Simulation summary

Q: What does HSE06 ΔSCF on r²SCAN+rVV10 geometries give for a surface Zn atom (bonded to 2 O and F, and to F of the adsorbate; 2.7 Å below the adsorbate-free surface's top heavy atom) beside reacted F2 (split into 2 × F (on Zn)) on fluorinated wurtzite-phase ZnO(10-10) carrying 11.9 F/nm² (at a coverage of 0.75/nm²) (remark: its lab check passed, but had no case like this; the surface is metastable, as it has a lower form; other products may be lower)?
A: The core-level Zn 2p3/2 binding-energy shift (relative to the substrate's own line) is 0.94 eV.